Calculated properties

Calculations on the (401) surface of Sb3Te2S2 (C2/m) with r2SCAN+rVV10 yield a surface energy of 0.27 J/m².

With r²SCAN, we obtain for BaMg4Si3(101) surface (P4/mmm) a surface energy of 0.81 J/m².

With r²SCAN, we obtain for the (11-21) surface of Co3GaGe2 (P6/mmm) a surface energy of 1.75 J/m².

Calculations on the (221) surface of beta-MgPd3 (Pm-3m) with r²SCAN yield a surface energy of 1.53 J/m².

Calculations on VFe4Co(02-21) surface (P3m1) with r²SCAN yield a surface energy of 2.81 J/m².

With r2SCAN+rVV10, we obtain for NaIn2Ga(201) surface (Pnma) a surface energy of 0.61 J/m².

Calculations on the (10-13) surface of HfTa2 (P63/mmc) with r²SCAN yield a surface energy of 2.24 J/m².

Calculations on Nb3Al2C(310) surface (P4132) with r²SCAN yield a surface energy of 2.57 J/m².